{"formula": "ZnInGaO4", "sg": "R3m", "case": "Al_i, ordered model, q = +3", "xc": "r2SCAN", "nearest-neighbor Al–O distance [angstrom]": 1.77, "spring constant for stretching between aluminum and the closest oxygen atom [eV/Å²]": 14.0, "2nd to 3rd shortest Al–O interatomic distance [angstrom]": 1.84, "radial force constant kr between Al and each of the 2nd to 3rd closest neighbouring O atoms [eV/Å²]": 8.4, "4th shortest Al–O interatomic distance [angstrom]": 1.90, "spring constant along the line from aluminum to the 4th closest oxygen atom [eV/Å²]": 4.0}